{"compound": "3C-silicon carbide", "system": "Cr(Si) defect, charge +2, no free-carrier scattering, 1e20 defects/cm³", "method": "HSE06 (partly with r²SCAN force constants) + T-matrix and Boltzmann transport", "remark": "the same calculation in r2SCAN missed its lab check on dopants that give free carriers; the defect's scattering is probably a little low; from a small supercell, whose images affect the defect strongly", "average rate of phonon scattering by defects at 2 THz [ns⁻¹]": 0.18, "average rate of phonon scattering by defects at 3 THz [ns⁻¹]": 0.95, "average rate of phonon scattering by defects at 4 THz [ns⁻¹]": 3.3, "average rate of phonon scattering by defects at 6 THz [ns⁻¹]": 28, "average rate of phonon scattering by defects at 8 THz [ns⁻¹]": 120, "average rate of phonon scattering by defects at 12 THz [ns⁻¹]": 90}